First-principles data

1. Si(110)-H surface, reaction H* + H* → H2(g) (recombinative desorption) at two top atoms that face each other across a trough (Si-H and Ge-H), 1.25 nm² supercell: RPBE//r²SCAN+rVV10 (remark: not checked against measurements) reaction energy (to the separated products) 1.73 eV, reaction energy (to the adsorbed products, before desorption) 1.74 eV, desorption energy of the gaseous product 0.00 eV
2. bare Al(111), surface Al atom (bonded to 9 Al, and to Si of the adsorbate; 0.3 Å above the adsorbate-free surface's top heavy atom) beside intact adsorbed SiH2I2, coverage 0.91 per nm²: RPBE ΔSCF on r²SCAN+rVV10 geometries (remark: its lab check passed, but had no case like this) core-level Al 2p3/2 binding energy (from the Fermi level, calibrated to one measured line) 72.65 eV, core-level Al 2p3/2 binding-energy shift (relative to the substrate's own line) 0.00 eV
3. near-interface O interstitial at HfO₂ on GaN(0001), 1.0 Å into the amorphous HfO2 from interface 1, the Ga face, (0001), of GaN against HfO2, bonded to 2 Ga + 1 N at charge +2, bonded to 1 Ga + 2 Hf at charge -2: hybrid DFT (HSE06) (remark: one site in one model; the defect moves or rebonds away from this site) net spin moment (charge state -2) 0.00 μB, length of the O atom's shortest bond, to Ga (charge state -2) 1.838 Å, intrinsic atomic orbital (IAO) charge of the O atom (charge state -2) -0.71 e
4. SiBr₂I* → SiBr₂* + I* on the Mo/Si-terminated (110) surface of tetragonal MoSi₂: RPBE//rev-vdW-DF2 (remark: further bonds break past the saddle) activation barrier from the adsorbed reactant 0.15 eV
5. reaction [Hg(C₂H₃N₃)(H₂O)₅]²⁺ + C₂H₃N₃ ⇌ [Hg(C₂H₃N₃)₂(H₂O)₃]²⁺ + 2 H₂O in aqueous solution, ligand, in any protonation state: 1,2,4-triazole: ωB97M-V/SMD//B3LYP-D4 with no outer waters (remark: this method missed its lab check; the method's mean absolute error on like measurements is 9.3 log units; a structure keeps a stray imaginary mode) log10 of the binding constant at 25 °C 5.9, standard Gibbs energy of reaction at 25 °C -33.7 kJ/mol
6. amorphous 1:4:1 indium-gallium-zinc oxide, Ga atom (bonded to 4 O; 3.28 Å from the defect) at interstitial H (charge -1; as H on metal; nearest metals Ga at 1.6 Å, Zn at 1.8 Å, Ga at 2.8 Å, Ga at 2.9 Å and Ga at 3.0 Å): DFT (r2SCAN) (remark: such values missed their lab check; a learned potential made the glass; usually not the lowest form at this charge) quadrupole coupling C_Q of ⁷¹Ga 18.6 MHz, field-gradient asymmetry η 0.43
7. amorphous 5:1:3 indium-gallium-zinc oxide, O atom (bonded to 3 In at 2.04 to 2.10 Å), pristine, quenched model 5: LAK on r²SCAN geometries (remark: such values missed their lab check; a learned potential made the glass) quadrupole coupling C_Q of ¹⁷O 3.70 MHz
8. substitutional C on the Si site near the Si₃N₄ surface covered with SiO₂, a-SiO₂ side, 1.8 Å from interface 2, local coordination 1 N + 3 O: DFT (r2SCAN) (remark: one site in one model; a metastable level in HSE06; includes a wider rearrangement of the stack; its depth differs with its charge; the same calculation in HSE06 missed its lab check) transition level above valence band of amorphous Si3N4 (-1/-2) 2.01 eV
9. TiSi (Pnma), Zn on Ti's site: PBEsol on r²SCAN geometries (remark: not checked against measurements) solution energy (against bulk Zn and bulk Ti) 3.22 eV
10. TiAl₃ (titanium trialuminide) (I4/mmm, No. 139), iodine interstitial defect (Iᵢ), I kicks out one Al and occupies its site, I2 partial pressure of 1 bar, neglecting compound formation: RPBE on rescaled r²SCAN geometries (remark: not checked against measurements; the lowest interstitial has a host atom off its site, which may take a high barrier to reach; a lower, broken-up form of the interstitial isn't counted) log10 of the solubility in I atoms per host atom (100 °C) -75.2, log10 of the solubility in I atoms per host atom (400 °C) -43.8, log10 of the solubility in I atoms per host atom (800 °C) -29.2
11. amorphous SiCN:H dielectric whose H atomic fraction is 21% (represented by Si₄₆N₃₂C₂₆H₂₈), reaction Si-C + H2 → Si-H + H-C of one molecule with one Si-C bond, a single 2.09 Å bond, picked for its low TS energy, between the attacked Si (bound to 2 N, 2 C) and the leaving C (bound to 1 H, 3 Si, angles to the bond 101°, 111°, 129°): PBE0-D3(BJ) on r²SCAN+rVV10 geometries (remark: the same calculation in r2SCAN+rVV10 missed its lab check on reaction energies; the glass is a bond-switching model; this glass's gap and easiest reactions may be those of defects) reaction energy (from the free gas and the empty glass, negative if favourable) -0.77 eV
12. (10-10) surface of AlN with one OH bonded to each outermost aluminum atom and one H to each outermost nitrogen atom, etch step *Al + *OH + HI(g) → *Al-I + H2O(g) (HI turning OH into H2O), cell area 0.93 nm²: r²SCAN+rVV10 (remark: the surface is metastable, as it has a lower form) highest occupied level of the slab (before the step, relative to vacuum) -6.95 eV, lowest unoccupied level of the slab (before the step, relative to vacuum) -1.85 eV, highest occupied level of the slab (after the step, with any gaseous product gone, relative to vacuum) -6.84 eV, lowest unoccupied level of the slab (after the step, with any gaseous product gone, relative to vacuum) -2.19 eV
13. clean (10-10) surface of β-Si₃N₄, O atom (bonded to 2 H, and to Si of the surface) of intact adsorbed H2O, adsorbate coverage of 0.76 per nm²: r²SCAN ΔSCF on r²SCAN+rVV10 geometries (remark: its lab check passed, but had no case like this; less sure, as electrons probably drifted into a level that the hole pulls down) core-level O 1s binding energy (from the vacuum level of the adsorbate-free surface, calibrated to one measured line) 543.04 eV
14. unpassivated (10-10) face of wurtzite ZnO, ordered monolayer of the phosphonic acid C12H24F3O3P (R-PO(OH)2 → RPO3H* + H*, R = 12,12,12-trifluorododecyl, H* on a surface anion): optB88-vdW on rev-vdW-DF2 geometries (remark: not checked against measurements; a small difference, which magnifies errors; at one density or more, protons moved, so the layer isn't quite the equation's product) reaction energy per added molecule (on going from 2.39 to 2.98 per nm², negative if favourable) -4.9 eV, reaction energy per added molecule (on going from 2.98 to 3.98 per nm², negative if favourable) -3.6 eV
15. In on Si's site near the interface of amorphous SiO2 on amorphous InGaZnO4 (model 2), 3.0 Å into the amorphous SiO2 from interface 1, at a site bonded to 4 O: HISS (remark: one site in one model; involves a charge at which the stack's own anions bond to each other; the same calculation in HSE06 missed its lab check) effective correlation energy U (charge 0) -0.16 eV
16. amorphous 1:3:6 indium-gallium-zinc oxide, O atom (neighbours Ga at 1.94 Å (which has 4 O), Zn at 2.00 Å (4 O), Zn at 2.05 Å (3 O), Zn at 2.10 Å (3 O); 2.64 Å from the defect) at interstitial H (charge -1; as H on metal; nearest metals Zn at 1.6 Å, Zn at 1.7 Å, Zn at 2.9 Å, Zn at 3.1 Å and Zn at 3.2 Å): r²SCAN ΔSCF (remark: not checked against measurements; a learned potential made the glass; usually not the lowest form at this charge; includes a lasting rearrangement of the glass; without the cell's charged background, about 0.2 eV higher per unit of positive charge) core-level O 1s binding-energy shift (relative to its element's mean in the defect-free film) 0.10 eV